Calculated properties

TeSe$_{5}$ (P2) was studied in LDA (remark: doubtful: it includes the strain energy of another functional's geometry), where its ΔE relative to the C2 ordered structure (33% unlike pairs) equals -6.895 meV/atom.